Computed values

Formula  Symmetry  Case  Theory  Remark  Trap level E_t − E_v (+2/+1) [eV]  Trap depth E_c − E_t (+2/+1) [eV]  Trap level E_t − E_v (+1/0) [eV]  Donor ionization energy (+1/0) [eV]
Y3Ga5O12  Ia-3d  O vacancy  r²SCAN with HSE06 band edges  further charges may be stable  2.80  2.55  3.02  2.33